* ZnIn2Se4 (zinc indium selenide) in I-4, -1% biaxial strain in the (001) plane: GGA-PBEsol E(ε) − E(0) 0.873 meV per atom, mean biaxial stress (tension positive) -0.541 GPa
* Al6N5P in Cm, -3% biaxial strain in the (001) plane: MACE-MPA-0 (machine-learned potential) E(ε) − E(0) 18.91 meV per atom, mean biaxial stress (tension positive) -8.550 GPa